DFT results

| compound | case | functional | remark | result |
|---|---|---|---|---|
| Zr on Se's site in free-standing monolayer 2H-WSe2 | - | HSE06 | such sites, shapes and spins missed their lab check | M_tot (spin only, q = -1) 1 μ_B; separation between the Zr atom and its closest neighbour, W, for q = -1 2.71 Å; q_Bader(Zr), charge state -1 1.23 e |
| V_O with added N near the a-Al2O3/a-InGaZnO4 interface | at a depth of 0.6 Å in amorphous Al2O3 from interface 1 | HSE06 | one site in one model; the passivant doesn't stay bonded at the defect; its depth differs with its charge | net spin moment, q = +4 1 μ_B; nearest-neighbour distance of the N atom (N–O), q = +4 1.345 Å; IAO charge of the N atom, charge state +4 0.11 e; Hirshfeld spin population of the most spin-polarized atom, N, charge state +4 0.63 μ_B |
| S on N's site with added H near the interface of Si3N4 on the polar faces of GaN | 3.9 Å from the Si3N4/Ga-face GaN(0001) interface (interface 1), on the GaN side | HSE06 | one site in one model | net spin moment, q = 0 0.00 μ_B |
| polar-face SiO2/4H-SiC structure with one C atom near the interface replaced by O | 3.6 Å into 4H-SiC from interface 2 (C face, (000-1), 4H-SiC/SiO2), site bonded to 4 Si | HSE06 | one site in one model | net spin moment, q = +2 0.00 μ_B; nearest-neighbour distance of the O atom (O–Si), q = +2 1.877 Å; IAO charge of the O atom, charge state +2 -0.78 e |
| interstitial O atom near the interface of a SiO2 layer on Si(111) | 0.6 Å into Si, measured from interface 1, 2 Si bonds (q = 0), 2 Si bonds (q = -2) | HSE06 | one site in one model; its depth differs with its charge | net spin moment, q = -2 0.00 μ_B; nearest-neighbour distance of the O atom (O–Si), q = -2 1.659 Å; IAO charge of the O atom, charge state -2 -0.95 e |
| Si_Hf near the o-phase Hf0.5Zr0.5O2(100)/amorphous SiO2 heterointerface | 6.3 Å into orthorhombic Hf0.5Zr0.5O2 from interface 1, site bonded to 7 O | HSE06 | one site in one model | net spin moment, q = 0 0.00 μ_B; nearest-neighbour distance of the Si atom (Si–O), q = 0 1.652 Å; IAO charge of the Si atom, charge state 0 1.68 e |
| V_As+2H defect near the interface of Al2O3 on GaAs(001) with an As-terminated surface | 0.7 Å deep in GaAs, interface 1, top As-terminated GaAs(001)/Al2O3 interface | HSE06 | one site in one model | net spin moment, q = -1 0.00 μ_B |
| one S atom on freestanding graphene bearing a divacancy whose 4 pore-rim carbon atoms have been exchanged for N | atom at the site where it lands | HSE06-D3(BJ) on r2SCAN+rVV10 geometries | the spin state depends on the k-mesh | total spin magnetic moment 0.00 μ_B |
| O_i near the m-HfO2(001)/a-SiO2 interface | depth 5.2 Å in amorphous SiO2 measured from interface 2, bonds to 1 O and 2 Si in the +1 charge state and to 2 Si in the -2 state | HSE06 | one site in one model; the defect moves or rebonds away from this site | net spin moment, q = -2 0.00 μ_B; nearest-neighbour distance of the O atom (O–Si), q = -2 1.594 Å; IAO charge of the O atom, charge state -2 -0.91 e |
| an As vacancy near the interface of HfO2 on In-terminated InAs(001) | 1.9 Å into the InAs from interface 1, the upper cation-terminated (001) face of InAs against HfO2, at a site bonded to 4 In | HSE06 | one site in one model | net spin moment, q = -2 1 μ_B; minimum In–In distance across the vacancy (q = -2) 2.77 Å; Hirshfeld spin population of the most spin-polarized atom, In, charge state -2 0.35 μ_B |
| N substituting for O near the interface of Al2O3 on GaN(0001) | interface 2 between GaN (N face, (000-1)) and amorphous Al2O3, 1.8 Å into the Al2O3, 3 Al nearest neighbours | HSE06 | one site in one model; the defect moves or rebonds away from this site | net spin moment, q = -1 0.00 μ_B; nearest-neighbour distance of the N atom (N–H), q = -1 1.026 Å; IAO charge of the N atom, charge state -1 -1.00 e |
| H_i near the SiO2/Si0.75Ge0.25(110) interface, Si0.75Ge0.25 strained to Si | within amorphous SiO2, 4.3 Å off interface 1, attached to 1 Si in charge state q = +1, to 1 Si in charge state q = -1 | HSE06 | one site in one model | net spin moment, q = 0 1 μ_B; IAO charge of the H atom, charge state 0 0.02 e; Hirshfeld spin population of the most spin-polarized atom, H, charge state 0 0.80 μ_B |